{"compound": "trigonal Ge2Sn", "space_group": "P-3m1", "method": "GGA-PBEsol", "near-Fermi-level density of states (DOS, window half-width ≈ 0.2 eV) [states/eV per atom]": 0.056}
{"compound": "tin monophosphide", "system": "thin film exposing the (100) face, about 12 Å thick, with Al for the outermost Sn", "method": "GGA-PBEsol", "remark": "doubtful", "near-Fermi-level density of states (DOS, window half-width ≈ 0.2 eV) [states/eV per atom]": 0.336}
{"compound": "monoclinic Au5Ag", "space_group": "C2/m", "system": "(110) slab, 5.4 Å film", "method": "GGA-PBE", "near-Fermi-level density of states (DOS, window half-width ≈ 0.2 eV) [states/eV per atom]": 0.256}
{"compound": "alpha-tin monoxide", "method": "GGA-PBEsol", "near-Fermi-level density of states (DOS, window half-width ≈ 0.2 eV) [states/eV per atom]": 0.041}
{"compound": "MgAl2", "system": "thin film exposing the (0001) face, about 7 Å thick ({111} on the underlying cubic axes), with Tl for the outermost Al", "method": "GGA-PBE", "near-Fermi-level density of states (DOS, window half-width ≈ 0.2 eV) [states/eV per atom]": 0.454}
{"compound": "AlB2-type scandium diboride", "space_group": "P6/mmm", "system": "(11-20) slab, 6.3 Å film", "method": "DFT-LDA", "near-Fermi-level density of states (DOS, window half-width ≈ 0.2 eV) [states/eV per atom]": 0.624}
{"compound": "orthorhombic CoNiAl2", "space_group": "Pmm2", "method": "r²SCAN", "near-Fermi-level density of states (DOS, window half-width ≈ 0.2 eV) [states/eV per atom]": 0.538, "avg. Fermi velocity vF [10⁵ m/s]": 3.486}
{"compound": "hcp Cu", "space_group": "P63/mmc", "system": "(0001) surface, 16.6 Å film", "method": "SCAN", "near-Fermi-level density of states (DOS, window half-width ≈ 0.2 eV) [states/eV per atom]": 0.321}
{"compound": "monoclinic TiPtSe3Te", "space_group": "Cm", "system": "two-dimensional crystal, 4 layers", "method": "optB86b-vdW", "near-Fermi-level density of states (DOS, window half-width ≈ 0.2 eV) [states/eV per atom]": 0.270}
{"compound": "ZrTiN2", "space_group": "R-3m", "system": "(11-20) surface, 7.8 Å film", "method": "GGA-PBE", "remark": "doubtful", "near-Fermi-level density of states (DOS, window half-width ≈ 0.2 eV) [states/eV per atom]": 0.499}
{"compound": "W2Ni", "space_group": "I4/mmm", "method": "GGA-PBEsol", "near-Fermi-level density of states (DOS, window half-width ≈ 0.2 eV) [states/eV per atom]": 1.341, "avg. Fermi velocity vF [10⁵ m/s]": 2.121}
{"compound": "1T-niobium diselenide", "space_group": "P-3m1", "system": "two-dimensional crystal, 1 layer", "method": "DFT-LDA", "near-Fermi-level density of states (DOS, window half-width ≈ 0.2 eV) [states/eV per atom]": 0.704}